compound, space group, theory, density of electronic states at ε_F [per eV per atom]
Ga7Al, Fm-3m, r2SCAN, 0.42
Sc4Pd5Zn, P4/mmm, r2SCAN, 0.51
Ti3CTe, Cmcm, r2SCAN, 0.57
Mg2Ag6Ga, P4_2/mnm, r2SCAN, 0.23
NiSn, Pbam, r2SCAN, 0.33
RhIrAs6, C2/m, r2SCAN, 0.001
Ba2CoRhGa6, R-3m, r2SCAN, 0.46
La3YAl8, R3m, r2SCAN, 0.67
ThCr2Si2-type LaCo2Si2, -, r2SCAN, 0.58
PdAu2Sn2, C2/c, r2SCAN, 0.31
Y5ZnAl4, P4/mmm, r2SCAN, 0.40
MnPd8Ga2, C2/m, r2SCAN, 0.39